Computed values

Q: What does PBE+rVV10L give for 1T-Nb₂CS₂?
A: The density of states within about 0.2 eV of the Fermi energy is 0.256 states/eV per atom.

Q: What does DFT-PBE give for PdNiGeSi in Pmm2?
A: The density of states within about 0.2 eV of the Fermi energy is 0.314 states/eV per atom and the mean Fermi speed is 6.108 10⁵ m/s.

Task: estimate the DFT-PBEsol result for the (110) facet of CsCl-type AgLi (17.6-Å-thick slab) (remark: doubtful).
Answer: density of states within about 0.2 eV of the Fermi energy 0.331 states/eV per atom

Task: estimate the DFT (LDA) result for rhombohedral InAuSe₂ in No. 160.
Answer: density of states within about 0.2 eV of the Fermi energy 0.223 states/eV per atom and mean Fermi speed 3.489 10⁵ m/s

Task: estimate the DFT-r2SCAN result for the (010) facet of monoclinic Hf₄CN₃ in No. 12 (4.8-Å-thick slab).
Answer: density of states within about 0.2 eV of the Fermi energy 0.528 states/eV per atom

Task: estimate the r2SCAN+rVV10 result for the (110) facet of rock salt cadmium oxide (9.9-Å-thick slab).
Answer: density of states within about 0.2 eV of the Fermi energy 0.130 states/eV per atom

Task: estimate the WC result for a sheet of NbSSe in P63mc (3 layers).
Answer: density of states within about 0.2 eV of the Fermi energy 0.900 states/eV per atom

Task: estimate the revPBE result for the (001) surface of PdAu4 in C2/m (6.0 Å film).
Answer: density of states within about 0.2 eV of the Fermi energy 0.342 states/eV per atom

Q: What does DFT-r2SCAN give for the (100) facet of tetragonal NbSiAs in No. 129 (10.4-Å-thick slab)?
A: The density of states within about 0.2 eV of the Fermi energy is 0.372 states/eV per atom.

Task: estimate the PBE+U result for the (11-20) surface of PtCoO2 in R-3m (5.6 Å film).
Answer: density of states within about 0.2 eV of the Fermi energy 0.326 states/eV per atom

Q: What does DFT-PBE give for orthorhombic NiPtV in No. 47?
A: The density of states within about 0.2 eV of the Fermi energy is 0.795 states/eV per atom.

Q: What does DFT-PBE give for the (101̄0) facet of hexagonal zirconium nitride (ZrN) in No. 194 (11.0-Å-thick slab)?
A: The density of states within about 0.2 eV of the Fermi energy is 0.396 states/eV per atom.

Q: What does LDA (VWN) give for the (110) surface of VMn in Pm-3m (4.0 Å film) (remark: doubtful)?
A: The density of states within about 0.2 eV of the Fermi energy is 1.299 states/eV per atom.

Task: estimate the DFT-PBE result for the (010) facet of FeB-type hafnium monosilicide (5.7-Å-thick slab).
Answer: density of states within about 0.2 eV of the Fermi energy 0.385 states/eV per atom

Task: estimate the vdW-DF result for the (0001) facet of hexagonal Zn₃Mn in No. 194 (8.7-Å-thick slab) (remark: doubtful).
Answer: density of states within about 0.2 eV of the Fermi energy 0.469 states/eV per atom and near-E_F spin polarization -8.92 %

Q: What does DFT-PBE give for the (010) facet of orthorhombic Zn₂NbZr in No. 38 (7.9-Å-thick slab)?
A: The density of states within about 0.2 eV of the Fermi energy is 1.171 states/eV per atom.